{"compound": "Ba3Ru2O9", "space_group": "R-3c", "method": "HSE06", "computed band gap [eV]": 0.64}
{"compound": "Mg3Mn2O5", "space_group": "R-3m", "method": "r²SCAN+U", "formation energy [eV atom⁻¹]": -2.60}